{"compound": "RhY6Te2", "space_group": "P31m", "system": "Te-site S (STe), 1 of 6 replaced", "method": "PET-OMat-S (machine-learned potential)", "substitutional energy [eV]": 0.04}
{"compound": "FeCaO2Cl", "space_group": "C2/m", "system": "neutral Ca-on-Fe antisite defect (CaFe), supercell size: 30 atoms, reference: pure elements", "method": "r²SCAN", "remark": "not the ground state", "formation enthalpy [eV]": -2.25}
{"compound": "WSi", "space_group": "P4/nmm", "system": "Si-site Bi (BiSi), 1 of 16 replaced", "method": "OFR2", "remark": "doubtful: it includes the strain energy of another functional's geometry", "substitutional energy [eV]": 3.96}
{"compound": "uranium diboride", "space_group": "P6/mmm", "system": "neutral interstitial O (O(i)), 36 atoms per supercell", "method": "PBEsol", "density of electronic states g(E) within roughly 0.4 eV on either side of the Fermi level [states/eV per atom]": 0.968}
{"compound": "Ni4PdCo", "space_group": "P4mm", "method": "MACE-MPA-0 (machine-learned potential)", "bulk modulus K [GPa]": 204}
{"compound": "TlLa2NaTe4", "space_group": "P2/m", "system": "Tl-site Cd (CdTl), 1 of 4 replaced", "method": "r²SCAN", "maximum spin magnetic moment on a single atom [μ_B]": 0.412}
{"compound": "sillimanite (Al2SiO5)", "system": "Si-site vanadium, 1 of 4 replaced", "method": "MS0", "cell spin magnetic moment [μ_B]": 0.998, "maximum spin magnetic moment on a single atom [μ_B]": 0.953}
{"compound": "Zn2Au2La(100)", "space_group": "I4/mmm", "system": "8.2 Å thick film", "method": "BEEF-vdW", "remark": "doubtful: it includes the strain energy of another functional's geometry", "surface formation energy [J m⁻²]": 0.95}
{"compound": "Ti5Zr3N8", "space_group": "R-3m", "system": "N-site C (CN) (site 3 of 4), 12.5% C doping", "method": "HSE06", "density of electronic states g(E) within roughly 0.4 eV on either side of the Fermi level [states/eV per atom]": 0.290}
{"compound": "Au2Yb(110)", "space_group": "I4/mmm", "system": "5.2 Å thick film", "method": "r²SCAN", "surface formation energy [J m⁻²]": 0.78}
{"compound": "Zn4PdCa2Si3", "space_group": "P-4m2", "system": "Ca-site Cd (CdCa), 1 of 8 replaced", "method": "r²SCAN", "a-axis lattice constant [Å]": 4.050, "cell length c [Å]": 10.79, "average bond length at the dopant site (16 nearest neighbors) [Å]": 3.269, "change in average atomic volume [%]": -0.136}
{"compound": "Hf2CSe", "space_group": "R3m", "system": "Hf-site Sn (SnHf) (site 1 of 2), 1 of 14 replaced", "method": "r²SCAN", "a-axis lattice constant [Å]": 3.427, "cell length c [Å]": 19.08, "average bond length at the dopant site (3 nearest neighbors) [Å]": 2.453, "change in average atomic volume [%]": 2.272}
{"compound": "In3YMg2", "space_group": "Cmmm", "method": "PET-OMAD-S (machine-learned potential)", "formation energy per atom [eV/atom]": -0.34}
{"compound": "CoMnO4", "space_group": "C2/m", "system": "2D sheet, 1-layer slab", "method": "HSE06+D3(BJ)", "maximum spin magnetic moment on a single atom [μ_B]": 2.803}
{"compound": "NiLaBN(100)", "space_group": "P4/nmm", "system": "5.6 Å thick film", "method": "r²SCAN", "average nearest-neighbor distance ⟨dNN⟩ [Å]": 1.833, "geometric slab thickness excluding atomic radii [Å]": 3.675, "shortest interatomic distance d_min [Å]": 1.368}
{"compound": "MoTaS3Te", "space_group": "P2/m", "system": "2D sheet, number of layers: 3", "method": "MS0", "remark": "doubtful", "work function Φ [eV]": 4.97}